Within r2SCAN+rVV10, the reaction O-H* + RuO4 → O-RuO3(OH)* at a full inhibitor layer of (dimethylamino)dimethyl(octyl)silane (bound by SiMe2(nOct)(NMe2) + H* → SiC10H23* + C2H7N; 2.8 per nm²) on non-crystalline SiO2 with 4.1 surface OH groups per square nanometer (1.45 nm² cell) (remark: an unconfirmed saddle; one patch of a glass that a learned potential made; the slab has a lower form) is found to have a Bader charge of the reacting H atom at the transition state of 0.65 e and a Bader charge of the reacting Ru atom at the transition state of 2.43 e. The reaction O-H* + Hf(NEtMe)4 → O-Hf(NEtMe)3* + HNEtMe (Hf(NEtMe)4 = tetrakis(ethylmethylamido)hafnium) on non-crystalline RuO2 skin on Ru(0001) carrying 3.8 OH groups per nm² (native oxide of ruthenium, modelled) (1.57 nm² cell) was studied in r2SCAN+rVV10 (remark: a structure isn't fully relaxed; one patch of a glass that a learned potential made), where its Bader charge of the reacting H atom at the transition state equals 0.58 e, its Bader charge of the reacting Hf atom at the transition state equals 2.53 e and its Bader charge of the reacting N atom at the transition state equals -1.21 e. Within r2SCAN+rVV10, the reaction C9H13O3Si* + H2O → SiPh(OMe)3 + OH* at a full inhibitor layer of trimethoxy(phenyl)silane (bound by SiPh(OMe)3 → SiC9H13O3* + ½ H2; 1.3 per nm²) on clean (110) facet of W (1.48 nm² cell) (remark: crowded by its periodic images; some of the layer's molecules broke further as it was packed) is found to have a Bader charge of the reacting H atom at the transition state of 0.51 e.